DFT results

formula	case	functional	remark	C_Q(¹⁷O) [MHz]	ηQ
non-crystalline InGaZnO4	O atom (bonded to 1 In, 1 Ga and 2 Zn; 3.34 Å from the defect) at an O vacancy (charge +2; the missing O was bonded to 1 Ga and 2 Zn; nearest metals Zn at 2.3 Å, Zn at 3.0 Å, Ga at 3.4 Å, Zn at 3.5 Å and Ga at 3.6 Å)	r²SCAN	such values missed their lab check; a learned potential made the glass; includes a lasting rearrangement of the glass	-2.45	0.69